Computed values

Q: What does r²SCAN-L give for a neutral vacancy on the strontium sublattice (VSr) (5-fold site) in Sr₅Al₆ (P6̄m2) (supercell of 33 atoms, under aluminum-rich conditions) (remark: doubtful: it includes the strain energy of another functional's geometry)?
A: The defect formation energy is 1.62 eV.

Q: What does DFT (r2SCAN) give for neutral interstitial fluorine (Fᵢ) in NaPdTl₂F₆ (I4/mmm) (30-atom supercell, referenced to the pure elements)?
A: The defect formation energy is -1.23 eV.

Q: What does DFT (r2SCAN) give for a neutral arsenic antisite on the phosphorus site (AsP) in CaNi₄AsP₂ (P4/mmm) (32-atom supercell, referenced to the pure elements)?
A: The defect formation energy is 0.57 eV.

Task: estimate the r²SCAN+D3(BJ) result for neutral interstitial oxygen (Oᵢ) in CdSn₃Zn₂O₆ (Cm) (24-atom supercell, referenced to the pure elements).
Answer: defect formation energy -1.00 eV

Q: What does SevenNet-0 (machine-learned potential) give for a neutral vacancy on the molybdenum sublattice (v(Mo)) (site 1 of 3) in Mo₃VS₅Se₃ (P3m1) (36-atom supercell, referenced to the pure elements) (remark: doubtful: it includes the strain energy of another functional's geometry)?
A: The defect formation energy is 4.23 eV.

Q: What does DFT (r2SCAN) give for a neutral H interstitial in UCo2Si2 (Fmmm) (30-atom cell, from the pure elements) (remark: doubtful)?
A: The defect formation energy is 0.08 eV.

Q: What does PET-MAD-S 1.6 (machine-learned potential) give for a neutral silver antisite on the indium site (AgIn) in Ag₆InSb (Pmm2) (32-atom supercell, referenced to the pure elements)?
A: The defect formation energy is 0.27 eV.

Q: What does hybrid DFT (HSE06) give for neutral interstitial nickel (Niᵢ) in Co₅NiSe₈ (I4̄m2) (28-atom supercell, referenced to the pure elements) (remark: doubtful: it includes the strain energy of another functional's geometry)?
A: The defect formation energy is 0.55 eV.

Q: What does PET-OMAD-S (machine-learned potential) give for a neutral H interstitial in Hf3ZrS7Te (Pm) (24-atom cell, from the pure elements) (remark: doubtful: it includes the strain energy of another functional's geometry)?
A: The defect formation energy is 0.53 eV.

Q: What does DFT (PBEsol) give for a neutral vacancy on the ruthenium sublattice (VRu) in Sc₃RuPd₂ (P4/mmm) (24-atom supercell, referenced to the pure elements)?
A: The defect formation energy is 1.76 eV.

Q: What does hybrid DFT (HSE06) give for a neutral copper interstitial defect (Cuᵢ) in CaRuO₄ (I4₁) (24-atom supercell, referenced to the pure elements)?
A: The defect formation energy is 0.33 eV.

Task: estimate the DFT (r2SCAN) result for a neutral vacancy on the lanthanum sublattice (VLa) in La₂Ir₃PdSi₄ (P4̄m2) (30-atom supercell, referenced to the pure elements).
Answer: defect formation energy 4.72 eV

Task: estimate the hybrid DFT (HSE06) result for a neutral N interstitial in TiMoAl6 (P4/mmm) (32-atom cell, from the pure elements) (remark: doubtful: it includes the strain energy of another functional's geometry).
Answer: defect formation energy -0.04 eV

Q: What does r²SCAN+rVV10 give for a neutral copper interstitial defect (Cuᵢ) in BaAlGeF (P4/nmm) (32-atom supercell, referenced to the pure elements)?
A: The defect formation energy is 1.82 eV.

Q: What does SCAN give for a neutral silicon antisite on the germanium site (SiGe) in GeSi₅ (C2) (supercell of 48 atoms, under germanium-rich conditions) (remark: doubtful: it includes the strain energy of another functional's geometry)?
A: The defect formation energy is -0.07 eV.

Q: What does DFT (LDA) give for a neutral hydrogen interstitial defect (Hᵢ) in La₂AlGe₂ (P4/mbm) (30-atom supercell, referenced to the pure elements) (remark: doubtful: it includes the strain energy of another functional's geometry)?
A: The defect formation energy is -0.42 eV.

Task: estimate the hybrid DFT (HSE06) result for a neutral Al vacancy (site 1 of 6) in Al6P3As2Sb (Cm) (36-atom cell, from the pure elements) (remark: doubtful: it includes the strain energy of another functional's geometry).
Answer: defect formation energy 3.83 eV

Q: What does LAK give for neutral interstitial titanium (Tiᵢ) in ordered Hf₀.₅Ti₁.₅Ga (Pmc2₁) (24-atom supercell, referenced to the pure elements) (remark: doubtful: it includes the strain energy of another functional's geometry)?
A: The defect formation energy is 3.26 eV.

Task: estimate the PET-OMat-S (machine-learned potential) result for a neutral antimony antisite on the silver site (SbAg) in Cs₃KAg₂Sb₂ (Pm) (32-atom supercell, referenced to the pure elements).
Answer: defect formation energy 0.36 eV

Task: estimate the DFT (PBEsol) result for a neutral titanium antisite on the niobium site (TiNb) in Ti₃Nb₂Al₂C₃ (R3̄m) (40-atom supercell, referenced to the pure elements).
Answer: defect formation energy -0.29 eV

Q: What does DFT (PBEsol) give for a neutral vacancy on the indium sublattice (VIn) (site 2 of 3) in In₅AlP₆ (C2) (36-atom supercell, referenced to the pure elements) (remark: doubtful: it relaxed to a cell whose proportions differ from the given one's by over 8%)?
A: The defect formation energy is 4.34 eV.

Q: What does SCAN+rVV10 give for a neutral vacancy on the barium sublattice (VBa) in NaBa₄CuC₂O₁₀ (I4̄2m) (36-atom supercell, referenced to the pure elements) (remark: doubtful: it includes the strain energy of another functional's geometry)?
A: The defect formation energy is 8.30 eV.

Q: What does hybrid DFT (HSE06) give for a neutral Pt vacancy (site 2 of 4) in Pt4S2Se3Te3 (Pm) (24-atom cell, from the pure elements) (remark: doubtful: it includes the strain energy of another functional's geometry)?
A: The defect formation energy is 2.62 eV.

Task: estimate the PET-OMat-S (machine-learned potential) result for a neutral hafnium antisite on the gold site (HfAu) in Hf₂ZrRhAu₂Al₃ (Amm2) (36-atom supercell, referenced to the pure elements).
Answer: defect formation energy 3.17 eV

Task: estimate the r²SCAN+SOC result for a neutral vacancy on the tungsten sublattice (VW) in NbW (P4/nmm) (supercell of 32 atoms, under tungsten-rich conditions) (remark: doubtful: it includes the strain energy of another functional's geometry).
Answer: defect formation energy 3.77 eV

Q: What does r²SCAN+rVV10 give for a neutral Mo-on-Cr antisite (14-fold site) in Ta3Mo2Cr3N4 (P4mm) (48-atom cell, from the pure elements)?
A: The defect formation energy is 0.10 eV.

Task: estimate the AM05 result for a neutral vacancy on the zirconium sublattice (VZr) in NaBiZr₂O₆ (C2/m) (30-atom supercell, referenced to the pure elements) (remark: doubtful: it includes the strain energy of another functional's geometry).
Answer: defect formation energy 10.82 eV

Task: estimate the DFT (r2SCAN) result for a neutral As vacancy (6-fold site) in CaRh6As4 (P-6m2) (33-atom cell, from the pure elements).
Answer: defect formation energy 2.79 eV

Q: What does AM05 give for a neutral hydrogen interstitial defect (Hᵢ) in Pt₅AlSn (P4/mmm) (28-atom supercell, referenced to the pure elements) (remark: doubtful: it includes the strain energy of another functional's geometry)?
A: The defect formation energy is -0.19 eV.

Q: What does DFT (PBEsol) give for neutral interstitial germanium (Geᵢ) in GeAl₂O₄ (Ama2) (42-atom supercell, referenced to the pure elements)?
A: The defect formation energy is 3.56 eV.

Q: What does DFT (LDA) give for a neutral Y vacancy in YNi5B2 (Immm) (32-atom cell, from the pure elements) (remark: doubtful: it includes the strain energy of another functional's geometry)?
A: The defect formation energy is 5.34 eV.

Q: What does PET-OMat-S (machine-learned potential) give for a neutral vacancy on the tin sublattice (VSn) (site 1 of 6) in ordered Sn₀.₆Ge₀.₁Si₀.₃ (R3m) (30-atom supercell, referenced to the pure elements) (remark: doubtful: a label or description may not fit the structure that was computed)?
A: The defect formation energy is 2.40 eV.